formula; space group; system; theory; surface energy [J/m²]
ScPtGe; Pnma; (100) slab, outermost layer half a plane of Sc, subsurface PtGe; r²SCAN; 1.51
CdI2-type VI₂; P3̄m1; (0001) slab, outermost layer I, subsurface V; r2SCAN+U+rVV10; 0.11
BaAs2O6; C2/c; (010) surface, ending in 2 O over As; r²SCAN; 0.63
Dy₃InS₆; Pnnm; (100) slab, outermost layer S, subsurface half a plane of Dy, DyS and 2 S; r²SCAN; 0.56
luzonite-type In₃GaAs₄; P4̄3m; (100) slab, outermost layer half a plane of In, subsurface 2 As; r2SCAN+rVV10; 0.92
MnCrSnO₆; P4₂nm; (100) slab, outermost layer 2 O, subsurface O; r2SCAN+U; 1.28
NiNb₂O₆; P4₂/mnm; (001) slab, outermost layer half a plane of NiO₂, subsurface NbO₂; r2SCAN+U; 1.25
Ba₂GeSb₄S₁₀; P4₂/mbc; (101) slab, outermost layer half a plane of Ba, subsurface half a plane of S, half a plane of Ba and SbS; r2SCAN+rVV10; 0.44